Computed values

Task: estimate the PBEsol result for HfW2TiO8 (space group P2/m).
Answer: formation energy -2.6 eV per atom

Q: What does PBEsol give for ordered AlAs0.5Sb0.5 (space group Pmm2)?
A: The formation energy is -0.2 eV per atom.

Q: What does r2SCAN+D3(BJ)-ATM give for a 2D form of HfZrSn2S8 (space group Pm) (number of layers: 1)?
A: The formation energy is -1.2 eV per atom.

Task: estimate the revTPSS result for a 2D form of ordered In0.5Ga0.5Se (remark: doubtful: it includes the strain energy of another functional's geometry).
Answer: formation energy -0.5 eV per atom

Task: estimate the PBEsol result for C11b niobium disilicide.
Answer: formation energy -0.6 eV per atom
In experiments on NbSi2 (hexagonal, P6222), the formation enthalpy is -138.1 kJ/mol (298 K).

Task: estimate the MACE-MPA-0 (machine-learned potential) result for Al4SiO8 (space group C2/m).
Answer: formation energy -3.1 eV per atom

Task: estimate the PBE result for TiCrSe2 (space group P-3m1) (remark: doubtful: it includes the strain energy of another functional's geometry).
Answer: formation energy -0.7 eV per atom

Q: What does PBEsol give for YSc3AlN5 (space group Cm)?
A: The formation energy is -1.8 eV per atom.

Task: estimate the LDA result for SnGeS3Se (space group C2/m).
Answer: formation energy -0.4 eV per atom

Q: What does PBE give for TiCo6Ge6 (space group P6/mmm)?
A: The formation energy is -0.3 eV per atom.

Q: What does PBEsol give for sillimanite (Al2SiO5)?
A: The formation energy is -3.0 eV per atom.
When it is measured, the formation enthalpy is -2585.8 kJ/mol (sillimanite, 298.15 K).

Q: What does MACE-MPA-0+D3(BJ) (machine-learned potential) give for Li2TaSbO6 (space group R-3)?
A: The formation energy is -2.4 eV per atom.

Q: What does PBE give for Ga6AsP4N (space group P1)?
A: The formation energy is -0.3 eV per atom.

Task: estimate the PET-MAD-S 1.6 (machine-learned potential) result for ordered W0.5Mo0.5Si2 (space group Cmmm).
Answer: formation energy -0.4 eV per atom

Q: What does PET-OMAD-S (machine-learned potential) give for ordered W0.25Mo0.75 (space group P4/mmm)?
A: The formation energy is 0.0 eV per atom.

Q: What does r2SCAN+D3(BJ) give for ordered Ga0.2In0.8Sb (space group Imm2) (remark: doubtful: it includes the strain energy of another functional's geometry)?
A: The formation energy is -0.2 eV per atom.

Q: What does SevenNet-0 (machine-learned potential) give for Na2PdF4 (space group P2_1/c)?
A: The formation energy is -2.1 eV per atom.

Q: What does r2SCAN+D4 give for a 2D form of Bi2Sb4Se3Te6 (space group C2/m) (number of layers: 1) (remark: doubtful: it includes the strain energy of another functional's geometry)?
A: The formation energy is -0.2 eV per atom.

Task: estimate the MACE-MPA-0 (machine-learned potential) result for Cr3Mo (space group Fm-3m).
Answer: formation energy 0.1 eV per atom

Q: What does PET-OMat-S (machine-learned potential) give for Cd9Zn2HgS12 (space group Cm)?
A: The formation energy is -0.6 eV per atom.

Q: What does revPBE give for HfZr2Ti3H6 (space group Pm) (remark: doubtful: it includes the strain energy of another functional's geometry)?
A: The formation energy is -0.3 eV per atom.

Q: What does optB88-vdW give for Ga4AlSb2As3 (space group Cm)?
A: The formation energy is -0.3 eV per atom.

Q: What does PBE give for GeSc2SeTe3 (space group Imm2)?
A: The formation energy is -0.9 eV per atom.

Task: estimate the MACE-MPA-0 (machine-learned potential) result for Ge2ZrTiO6 (space group I4mm).
Answer: formation energy -2.3 eV per atom